DFT results

When atomic H adsorbed on α-cristobalite SiO2(101) with 4.9 Si-H per nm² (coverage 0.61 per nm²) is calculated with ωB97M-V//r2SCAN+rVV10 (remark: not checked against measurements; at best metastable, as a reacted form is lower in r2SCAN+rVV10), the E_slab+ads − E_slab − E_ads,free is 0.03 eV and the adsorption energy E_ads, with ½ E(H2) as the adsorbate reference is 2.38 eV.